DFT results

PBEsol gives manganese disilicide (MnSi2) (No. 181) (remark: without LO-TO splitting) a highest optical phonon frequency at Γ of 470 cm-1.